{"compound": "TaW2Mo", "space_group": "C2/c", "system": "(001) surface, 6.8 Å film", "method": "PET-OMat-S (machine-learned potential)", "surface energy per unit area [J/m^2]": 3.0}
{"compound": "wurtzite lithium chloride", "system": "(10-10) surface plane, 3.4 Å film", "method": "PBE+D3(BJ)", "surface energy per unit area [J/m^2]": 0.3}
{"compound": "hexagonal AuZn", "space_group": "P6₃/mmc", "system": "(11-20) surface plane, 8.1 Å film", "method": "SevenNet-l3i5 (machine-learned potential)", "surface energy per unit area [J/m^2]": 0.6}
{"compound": "alpha-tungsten silicide", "system": "(001) surface plane, 7.8 Å film", "method": "MACE-MPA-0 (machine-learned potential)", "surface energy per unit area [J/m^2]": 2.3}
{"compound": "tetragonal Mg₃SSe₂", "space_group": "I-4m2", "system": "(100) surface plane, 8.3 Å film", "method": "r2SCAN", "remark": "doubtful: it includes the strain energy of another functional's geometry", "surface energy per unit area [J/m^2]": 0.6}
{"compound": "FeSi-type RuSi", "space_group": "P213", "system": "(001) surface, 9.5 Å film", "method": "SevenNet-l3i5 (machine-learned potential)", "surface energy per unit area [J/m^2]": 1.8}
{"compound": "hexagonal KCaCO₃F", "space_group": "P-6m2", "system": "(11-20) surface plane, 12.9 Å film", "method": "PET-OMAD-S+D3(BJ) (machine-learned potential)", "surface energy per unit area [J/m^2]": 0.7}
{"compound": "monoclinic ordered AlP₀.₅Sb₀.₅", "space_group": "Cm", "system": "(010) surface plane, 10.4 Å film", "method": "PBE", "surface energy per unit area [J/m^2]": 0.6}